First-principles data

## marcasite-type copper diselenide, S on the Se site (S_{Se}), dopant: S, 12.5%
GGA-PBE results
lattice constant a: 5.006 Å
lattice constant b: 6.202 Å
lattice constant c: 3.795 Å
mean distance from the doped site to its 4 nearest neighbours: 2.420 Å
change in volume per atom: -1.956 %

## MnSb2F12, atomically thin sheet
r2SCAN meta-GGA results
lattice constant a: 5.108 Å
lattice constant b: 5.541 Å
height between the outermost atoms: 7.390 Å

## indium mononitride (InN) (space group F-43m, no. 216)
GGA-PBE results
lattice constant a: 5.052 Å
density: 6.638 g/cm³
mean distance to the nearest neighbour: 2.187 Å
mean distance from In to its 4 nearest neighbours: 2.187 Å
observed: a = 4.98 Å (3C, 298 K), density = 6.97 g/cm³ (cubic, X-ray)

## ScY3O6 (space group R3, no. 146), Hf on the Y site (Hf_{Y}) (site 2 of 3), 1 of 9 replaced
GGA-PBEsol results
lattice constant a: 5.617 Å
lattice constant c: 14.57 Å
mean distance from the doped site to its 6 nearest neighbours: 2.115 Å
change in volume per atom: -1.463 %

## Nb2SrBaO6 (space group I4/mmm, no. 139)
DFT-LDA results
lattice constant a: 5.674 Å
lattice constant c: 8.036 Å

## Hg2CdTe3 (space group P3m1, no. 156), As on the Te site (As_{Te}) (next to 4 Hg), 1 of 12 replaced
r2SCAN meta-GGA results
lattice constant a: 4.602 Å
lattice constant c: 11.33 Å
mean distance from the doped site to its 4 nearest neighbours: 2.580 Å
change in volume per atom: -2.302 %

## SiGe (space group Cm, no. 8)
GGA-PBEsol results
lattice constant a: 6.804 Å
lattice constant b: 11.78 Å
lattice constant c: 3.938 Å

## beta-lithium aluminide (space group Fd-3m, no. 227), Zn on the Al site (Zn_{Al}), dopant: Zn, 12.5%
r2SCAN meta-GGA results
lattice constant a: 6.285 Å
mean distance from the doped site to its 8 nearest neighbours: 2.668 Å
change in volume per atom: -2.045 %